DFT results

Formula  Case  Theory  Remark  Result
rearranged form of amorphous InGaZnO4 with OH, then modified (added HF: 0.9 per nm²)  recoil ejection of GaF from the surface, kick along the outward normal to the group GaF as a whole, which has 4 Ga-O bonds to the surface and whose Ga lies 1.70 Å below the highest atom, 1.16 nm² cell at 0 K, one trajectory after a recoil of 13.96 eV, the departing fragment being the kicked atoms with any ligands that hung on them, less any that have broken away  r2SCAN molecular dynamics  a learned potential made the glass  peak force opposing the fragment's departure 5.33 eV/Å; rise of the departing fragment at the greatest force 1.87 angstrom
clean W(110) surface  surface W atom (bonded to 10 W, and to F of the adsorbate; 0.1 Å above the adsorbate-free surface's top heavy atom; one of 4 alike) beside reacted CF3 (split into CF (on W) and 2 × F (on W)), coverage 0.88 per nm²  r2SCAN ΔSCF on r2SCAN+rVV10 geometries  its lab check passed, but had no case like this; other products may be lower  W 4f7/2 BE (vs. E_F, one-point calibration to experiment) 31.39 eV; W 4f7/2 BE shift from the substrate signal 0.00 eV; initial-state contribution to the W 4f7/2 core-level shift relative to the substrate peak 0.17 eV; final-state (screening) contribution to the W 4f7/2 binding energy shift from the substrate line -0.17 eV